{"formula": "gaseous W(NH2)2", "case": "name: diamidotungsten", "xc": "B2GP-PLYP-D3(BJ)//ωB97X-D3(BJ)", "remark": "not checked against measurements; a ground state's spin is unsure", "vertical IE [eV]": 7.39, "adiabatic IE [eV]": 6.41, "adiabatic electron affinity [eV]": 0.73}